DFT results

According to r²SCAN, SnO2 (P42/mnm) with a substitutional titanium concentration of 1.1×10²¹ cm⁻³ (4.17% of the tin positions) (neutral dopants in a periodic supercell, undoped r2SCAN lattice parameters, without SOC) (remark: not checked against measurements) has a mean energy of the lowest Ti d level in the conduction band (above the valence band edge) of 2.91 eV, a bottom of the lowest Ti d level in the conduction band (above the valence band edge) of 2.87 eV, a top of the lowest Ti d level in the conduction band (above the valence band edge) of 2.94 eV, a filling of the lowest Ti d level in the conduction band of 0.0 % and a share on Ti of the lowest Ti d level in the conduction band of 81 %.